Compound	Space group	Case	Method	Result
calcium indium oxide Ca3InO	Pm-3m	under an applied pressure of 6 GPa	LAK	electronic DOS in a window of about ±0.2 eV centered on the Fermi energy 0.619 states/eV per atom
cesium gold carbide CsAuC2	P4/mmm	-	QSGW	computed E_g (direct) 4.523 eV
SrCa3Cl8	Pm-3m	-	rVV10	effective mass of electrons 0.75 m_0
TaAsO5	P4/nmm	-2.4% uniaxial strain along [110]	optPBE-vdW	volume per atom 13.1 A^3/atom
intermetallic BaZrCu	P4/nmm	-	DFT (r2SCAN)	E_f 0.12 eV/atom
KRbTeSe	P3m1	-	DFT (PBEsol)	volume per atom 39.4 A^3/atom
tin silicide SnSi5	Imm2	-	SCAN+rVV10	computed E_g (direct) 0.744 eV
Sn2SeS3	R-3m	-	DFT (r2SCAN)	E_f -0.49 eV/atom
intermetallic Sc3HfZr2Ni6	C2/m	(001) biaxial strain, ε_∥ = +2%, ε_⊥ = 0	HISS	electronic DOS in a window of about ±0.4 eV centered on the Fermi energy 0.488 states/eV per atom; strain energy per atom 10.22 meV atom⁻¹; average in-plane stress (σ_xx + σ_yy)/2 (tensile > 0) 4.859 GPa
TaVNi6	Cmmm	-	SCAN+rVV10	E_f -0.28 eV/atom
zirconium arsenide ZrAs	P63/mmc	optimized from the NiAs prototype	DFT (PBEsol)	E_f -1.14 eV/atom
BiSAt	P21/m	-	DFT (PBEsol)	volume per atom 35.9 A^3/atom